Simulation summary

We ran r²SCAN on a Sn_Pd^{0} center in PdNi2Sn4 [#166] (supercell size: 28 atoms) and found that its mean outward NN displacement Δr around the defect is 0.121 Å and its largest displacement of a host atom is 0.199 Å.
When a neutral Te vacancy (site 3 of 5) in Bi3SbSTe5 [Cm] (30-atom cell) is calculated with rVV10, the mean outward NN displacement Δr around the defect is -0.121 Å and the largest displacement of a host atom is 0.133 Å.
We ran GGA-PBEsol on a neutral Al vacancy in GdAlO3 [Imma] (40-atom cell) and found that its mean outward NN displacement Δr around the defect is 0.101 Å and its largest displacement of a host atom is 0.196 Å.
We ran r²SCAN on a neutral Cs vacancy (4-fold site) in Cs4ZnAs2 [R-3m] (28-atom cell) and found that its mean outward NN displacement Δr around the defect is 0.191 Å and its largest displacement of a host atom is 0.392 Å.
We ran GGA-PBEsol on a neutral Te vacancy (4-fold site) in CsUTiTe5 [Pmma] (32-atom cell) and found that its mean outward NN displacement Δr around the defect is 0.069 Å and its largest displacement of a host atom is 0.200 Å.
When a Te_Si^{0} center in Y4SiPTe2 [#10] (supercell size: 32 atoms) is calculated with r²SCAN, the mean outward NN displacement Δr around the defect is 0.178 Å and the largest displacement of a host atom is 0.187 Å.
We ran r²SCAN on a neutral Mg-on-Ni antisite in Mg2Ni3B [R-3m] (24-atom cell) and found that its mean outward NN displacement Δr around the defect is 0.083 Å and its largest displacement of a host atom is 0.223 Å.
When a neutral Al-on-Au antisite (12-fold site) in Au3Al2 [R-3m] (35-atom cell) is calculated with r²SCAN, the mean outward NN displacement Δr around the defect is -0.043 Å and the largest displacement of a host atom is 0.085 Å.
We ran r²SCAN on a V_In^{0} center (site 2 of 8) in ordered InP0.5As0.5 [#8] (supercell size: 32 atoms) and found that its mean outward NN displacement Δr around the defect is -0.197 Å and its largest displacement of a host atom is 0.375 Å.
We ran r²SCAN on a Hg_S^{0} center in HgZn3STe3 [#156] (supercell size: 32 atoms) and found that its mean outward NN displacement Δr around the defect is 0.200 Å and its largest displacement of a host atom is 0.375 Å.
We ran r²SCAN on a V_Cd^{0} center in Pb2CdS3 [#71] (supercell size: 30 atoms) and found that its mean outward NN displacement Δr around the defect is 0.214 Å and its largest displacement of a host atom is 0.225 Å.
When a Ca_Mg^{0} center in CaMgIn [#157] (supercell size: 27 atoms) is calculated with r²SCAN, the mean outward NN displacement Δr around the defect is 0.067 Å and the largest displacement of a host atom is 0.170 Å.
We ran r²SCAN on a V_Fe^{0} center in Zr2FeSi2 [#12] (supercell size: 30 atoms) and found that its mean outward NN displacement Δr around the defect is -0.064 Å and its largest displacement of a host atom is 0.112 Å.
When a Hf_V^{0} center in HfVO4 [#13] (supercell size: 24 atoms) is calculated with r²SCAN, the mean outward NN displacement Δr around the defect is 0.092 Å and the largest displacement of a host atom is 0.156 Å.
We ran r²SCAN on a V_Nb^{0} center (site 3 of 3) in Nb3CN2 [#187] (supercell size: 48 atoms) and found that its mean outward NN displacement Δr around the defect is 0.117 Å and its largest displacement of a host atom is 0.161 Å.
When an Al_Ga^{0} center (site 4 of 4) in Ga4Al4N7P [#6] (supercell size: 32 atoms) is calculated with r²SCAN, the mean outward NN displacement Δr around the defect is -0.046 Å and the largest displacement of a host atom is 0.053 Å.
When a Sc_Ti^{0} center (site 1 of 2) in ScTi3 [#59] (supercell size: 32 atoms) is calculated with r²SCAN, the mean outward NN displacement Δr around the defect is 0.047 Å and the largest displacement of a host atom is 0.070 Å.
We ran r²SCAN on a V_H^{0} center in CuH3NCl [#199] (supercell size: 48 atoms) and found that its mean outward NN displacement Δr around the defect is 0.407 Å and its largest displacement of a host atom is 1.535 Å.
When a neutral Ti vacancy (11-fold site) in Ti6AuAs2 [P31m] (27-atom cell) is calculated with r²SCAN, the mean outward NN displacement Δr around the defect is -0.218 Å and the largest displacement of a host atom is 2.527 Å.
When a v_N^{0} center (next to 3 Hf and 3 Nb) in HfNb2VN4 [#156] (supercell size: 32 atoms) is calculated with r²SCAN, the mean outward NN displacement Δr around the defect is 0.002 Å and the largest displacement of a host atom is 0.029 Å.
We ran HSE on a V_O^{0} center (site 2 of 3) in BaGeAs2O8 [#12] (supercell size: 36 atoms) and found that its mean outward NN displacement Δr around the defect is -0.179 Å and its largest displacement of a host atom is 0.269 Å.
When a Cd_Yb^{0} center (14-fold site) in Yb5Cu2Cd [#140] (supercell size: 32 atoms) is calculated with r²SCAN, the mean outward NN displacement Δr around the defect is -0.048 Å and the largest displacement of a host atom is 0.173 Å.
We ran r²SCAN on a Se_As^{0} center in Ba4AsSe2 [#11] (supercell size: 28 atoms) and found that its mean outward NN displacement Δr around the defect is 0.035 Å and its largest displacement of a host atom is 0.293 Å.
We ran r²SCAN on a V_Si^{0} center (site 1 of 5) in GeSi8C3 [#25] (supercell size: 24 atoms) (remark: doubtful: the result may have an error that comes from the set-up or the analysis) and found that its mean outward NN displacement Δr around the defect is 0.270 Å.
When a V_P^{0} center in In4PAs2Sb [#115] (supercell size: 32 atoms) is calculated with r²SCAN, the mean outward NN displacement Δr around the defect is -0.203 Å and the largest displacement of a host atom is 0.235 Å.
When a Rh_Al^{0} center in Hf3RhCoCuAl3 [#174] (supercell size: 27 atoms) is calculated with r²SCAN, the mean outward NN displacement Δr around the defect is 0.142 Å and the largest displacement of a host atom is 0.203 Å.
When a V_Cd^{0} center (site 1 of 2) in Cd2Hg2Zn3Te7 [#8] (supercell size: 42 atoms) is calculated with r²SCAN, the mean outward NN displacement Δr around the defect is -0.273 Å and the largest displacement of a host atom is 0.305 Å.
We ran r²SCAN on a V_Ag^{0} center in Mg4RhPd2Ag [#166] (supercell size: 32 atoms) and found that its mean outward NN displacement Δr around the defect is -0.025 Å and its largest displacement of a host atom is 0.097 Å.
When a V_Co^{0} center (next to 6 Co, 2 Fe, 2 Mn and 2 Pt) in MnFe3Co3Pt [#99] (supercell size: 32 atoms) is calculated with GGA-PBEsol (remark: not the ground state), the mean outward NN displacement Δr around the defect is -0.029 Å and the largest displacement of a host atom is 0.083 Å.
When a V_Zn^{0} center (next to 2 Ag, 1 La and 11 Zn) in LaAg2Zn10 [#2] (supercell size: 26 atoms) is calculated with r²SCAN, the mean outward NN displacement Δr around the defect is 0.016 Å and the largest displacement of a host atom is 0.153 Å.
When a V_La^{0} center (next to 6 B, 2 La and 12 Ni) in LaNi3GaB [#162] (supercell size: 36 atoms) is calculated with r²SCAN, the mean outward NN displacement Δr around the defect is -0.118 Å and the largest displacement of a host atom is 1.118 Å.
We ran r²SCAN on a V_In^{0} center (site 1 of 3) in In3AlAs2Sb2 [#1] (supercell size: 32 atoms) and found that its mean outward NN displacement Δr around the defect is -0.357 Å and its largest displacement of a host atom is 0.489 Å.